Computed values

AM05 run on AlInScMg (Pmmm) finished: E_form = -0.36 eV/atom
PBEsol run on Sn₂Mg₅SrO (Cm) finished: cell volume per atom = 21.2 Å³ per atom
r2SCAN+D3(BJ) run on CdI2-type silicon disulfide (P3̄m1), +2.25% shear, axes [0001] and [112̄0] (remark: doubtful) finished: hole effective mass (harmonic mean over directions) = 0.552 m₀
N12-SX run on GaIn₅Se₆ (Cm), biaxially strained by +1% in the (001) plane finished: computed smallest direct gap = 1.102 eV
AM05 run on Sn₃SeTe₂ (P3̄m1), +1% axial strain along [0001] at fixed cross-section finished: softest optical mode frequency at q = 0 (negative if unstable) = -26.42 cm^-1
GFN1-xTB (tight binding) run on CdPb₃SeTe₃ (Cm), biaxially strained by +1% in the (001) plane finished: cell volume per atom = 28.9 Å³ per atom
r2SCAN run on CuAu5Ga2Bi2 (P3m1) (remark: doubtful: it includes the strain energy of another functional's geometry) finished: E_form = 0.01 eV/atom
r2SCAN+rVV10 run on SiSb₄Se₇ (P3̄m1) finished: second-order elastic constant C33 = 42.41 GPa, second-order elastic constant C44 = 21.69 GPa, Poisson's ratio (Hill) = 0.233
r2SCAN run on MgCd₃S₂Se₂ (R3̄m) (remark: doubtful: it includes the strain energy of another functional's geometry) finished: E_form = -0.87 eV/atom
GAM run on HfSrF₆ (R3̄) (remark: doubtful) finished: hole effective mass (harmonic mean over directions) = 6.384 m₀
LDA run on Sn₂Cu₂Rb₃Cs (Pm) finished: E_form = 0.01 eV/atom
r2SCAN run on nickel oxide (Fm3̄m), magnetic ordering: ferromagnetic finished: magnetic moment per atom = 1.00 μ_B/atom